## polar orthorhombic (Pca21) ZrO2 with Gd on 3.12% of the cation sites and Nb on 3.12% of the cation sites, stress-free, one quasi-random Zr30GdNbO64 cell, single domain, axis 1 the long one and 3 along the polarization as counted from fluorite
HSE results
remark: not checked against measurements
piezoelectric constant e33: -1.50 C/m2
piezoelectric constant e31: -2.29 C/m2
piezoelectric constant e32: -1.88 C/m2
piezoelectric constant e15: -0.36 C/m2
piezoelectric constant e24: 0.68 C/m2

## ZnO (wurtzite), Be content 16.7% of cation sites, stress-free, one quasi-random Zn40Be8O48 cell, single domain
r²SCAN results
remark: not checked against measurements
piezoelectric constant e33: 1.14 C/m2
piezoelectric constant e31: -0.59 C/m2
piezoelectric constant e15: -0.45 C/m2
e31,f piezoelectric coefficient of a substrate-clamped film: -1.11 C/m2

## AlN (wurtzite), Mg content 25% and Hf content 25% of cation sites, stress-free, one quasi-random Al24Mg12Hf12N48 cell, single domain
GGA-PBEsol results
remark: not checked against measurements
piezoelectric constant e33: 3.51 C/m2
piezoelectric constant e31: -0.75 C/m2
piezoelectric constant e15: -0.25 C/m2
e31,f piezoelectric coefficient of a substrate-clamped film: -4.06 C/m2

## Y-substituted wurtzite AlN (25% of all cation sites) with substitution limited to every second c-plane cation layer, stress-free, Al36Y12N48 cell, single domain
DFT-LDA results
remark: not checked against measurements
piezoelectric constant e33: 1.61 C/m2
piezoelectric constant e31: -0.56 C/m2
piezoelectric constant e15: -0.51 C/m2
e31,f piezoelectric coefficient of a substrate-clamped film: -1.30 C/m2

## oxygen-deficient ferroelectric o-phase ZrO₂ (Pca2_1), uncompensated, O-site vacancy fraction 1.56%, (111) film at +2% biaxial strain, Zr32O63 cell, single domain, axis 1 the long one and 3 along the polarization as counted from fluorite
r2SCAN+rVV10 results
remark: not checked against measurements
piezoelectric constant e33: -1.80 C/m2
piezoelectric constant e31: -2.39 C/m2
piezoelectric constant e32: -2.11 C/m2
piezoelectric constant e15: -0.37 C/m2
piezoelectric constant e24: 0.75 C/m2

## wurtzite ZnO with La on 4.17% of the cation sites and compensating vacancies on 2.08% of the cation sites, stress-free, one quasi-random Zn45La2O48 cell, single domain
r²SCAN results
remark: not checked against measurements
piezoelectric constant e33: 1.40 C/m2
piezoelectric constant e31: -0.50 C/m2
piezoelectric constant e15: -0.42 C/m2
e31,f piezoelectric coefficient of a substrate-clamped film: -1.19 C/m2

## GaN (wurtzite), Gd content 16.7% of cation sites, (0001) film at -3% biaxial strain, one quasi-random Ga40Gd8N48 cell, single domain
GGA-PBEsol results
remark: not checked against measurements
piezoelectric constant e33: 0.51 C/m2
piezoelectric constant e31: -0.67 C/m2
piezoelectric constant e15: -0.54 C/m2
e31,f piezoelectric coefficient of a substrate-clamped film: -0.86 C/m2

## AlN (wurtzite), B content 4.17% and Lu content 4.17% of cation sites, stress-free, one quasi-random Al44B2Lu2N48 cell, single domain
GGA-PBEsol results
remark: not checked against measurements
piezoelectric constant e33: 1.60 C/m2
piezoelectric constant e31: -0.62 C/m2
piezoelectric constant e15: -0.33 C/m2
e31,f piezoelectric coefficient of a substrate-clamped film: -1.15 C/m2

## ZnO (wurtzite), Ca content 4.17% of cation sites, stress-free, one quasi-random Zn46Ca2O48 cell, single domain
r²SCAN results
remark: not checked against measurements
piezoelectric constant e33: 1.32 C/m2
piezoelectric constant e31: -0.63 C/m2
piezoelectric constant e15: -0.49 C/m2
e31,f piezoelectric coefficient of a substrate-clamped film: -1.36 C/m2

## HfO₂ (Pca2₁) doped with Ce at 12.5% of the cation sublattice, (001) film at +2% biaxial strain, one quasi-random Hf28Ce4O64 cell, single domain, axis 1 the long one and 3 along the polarization as counted from fluorite
r²SCAN results
remark: not checked against measurements
piezoelectric constant e33: -2.38 C/m2
piezoelectric constant e31: -3.78 C/m2
piezoelectric constant e32: -2.02 C/m2
piezoelectric constant e15: -0.66 C/m2
piezoelectric constant e24: 0.34 C/m2

## wurtzite Zn₀.₆₇Mg₀.₃₃O doped with Al (4.17% of cation sites), charge-compensated by cation vacancies (2.08% of cation sites), stress-free, one quasi-random Zn29Mg16Al2O48 cell, single domain
DFT-LDA results
remark: not checked against measurements
piezoelectric constant e33: 1.50 C/m2
piezoelectric constant e31: -0.67 C/m2
piezoelectric constant e15: -0.48 C/m2
e31,f piezoelectric coefficient of a substrate-clamped film: -1.51 C/m2

## polar orthorhombic (Pca21) Hf0.5Zr0.5O2 with Dy on 6.25% of the cation sites and compensating vacancies on 1.56% of the O sites, stress-free, one quasi-random Hf15Zr15Dy2O63 cell, single domain, axis 1 the long one and 3 along the polarization as counted from fluorite
r2SCAN+rVV10 results
remark: not checked against measurements
piezoelectric constant e33: -1.46 C/m2
piezoelectric constant e31: -1.31 C/m2
piezoelectric constant e32: -1.60 C/m2
piezoelectric constant e15: -0.19 C/m2
piezoelectric constant e24: 0.65 C/m2

## wurtzite Al₀.₆₇Sc₀.₃₃N alloyed with Ti at 4.17% of the metal sites and C at 4.17% of the non-metal sites, stress-free, one quasi-random Al30Sc16Ti2C2N46 cell, single domain
HSE results
remark: not checked against measurements
piezoelectric constant e33: 2.70 C/m2
piezoelectric constant e31: -0.72 C/m2
piezoelectric constant e15: -0.20 C/m2
e31,f piezoelectric coefficient of a substrate-clamped film: -2.55 C/m2

## polar orthorhombic (Pca21) ZrO2 with N on 3.12% of the anion sites and F on 3.12% of the anion sites, stress-free, Zr32O60N2F2 cell, single domain, axis 1 the long one and 3 along the polarization as counted from fluorite
HSE results
remark: not checked against measurements
piezoelectric constant e33: -1.13 C/m2
piezoelectric constant e31: -1.87 C/m2
piezoelectric constant e32: -1.65 C/m2
piezoelectric constant e15: -0.33 C/m2
piezoelectric constant e24: 0.58 C/m2

## Zn-substituted wurtzite Al₀.₇₅Sc₀.₂₅N, 18.8% on cation sites, with 6.25% of N sites vacant to compensate, stress-free, one quasi-random Al27Sc12Zn9N45 cell, single domain
r2SCAN+rVV10 results
remark: not checked against measurements
piezoelectric constant e33: 2.19 C/m2
piezoelectric constant e31: -0.53 C/m2
piezoelectric constant e15: -0.21 C/m2
e31,f piezoelectric coefficient of a substrate-clamped film: -1.84 C/m2

## Pca2₁ HfO₂ with 6.25% Sr on cation sites and compensating vacancies on 3.12% of O sites, dopants filling adjacent cation planes perpendicular to the b axis in turn, stress-free, Hf30Sr2O62 cell, single domain, axis 1 the long one and 3 along the polarization as counted from fluorite
r²SCAN results
remark: not checked against measurements
piezoelectric constant e33: -1.31 C/m2
piezoelectric constant e31: -2.19 C/m2
piezoelectric constant e32: -1.54 C/m2
piezoelectric constant e15: -0.62 C/m2
piezoelectric constant e24: 0.33 C/m2